Simulation summary

crystal	space group	method	remark	energy of formation [eV/atom]
rhombohedral PbBi6Se10	R-3m	WC	doubtful: it includes the strain energy of another functional's geometry	-0.40
hexagonal BaSrV2O6	P-6m2	PBE	doubtful: it includes the strain energy of another functional's geometry	-2.82